Within RPBE ΔSCF on r2SCAN+rVV10 geometries, a surface Mo atom (bonded to O and 10 Mo, and to S of the adsorbate; 1.1 Å below the adsorbate-free surface's top heavy atom) beside reacted H2S (split into SH (on Mo) and H (on Mo)) on Mo(110), with half a layer of O in threefold hollows (2×1) (coverage 0.89 per nm²) (remark: other products may be lower) is found to have a binding energy of the Mo 3d5/2 photoemission line (zero at the Fermi level, calibrated using one measured line) of 228.09 eV and an E_B(Mo 3d5/2) − E_B(substrate Mo 3d5/2) of 0.19 eV.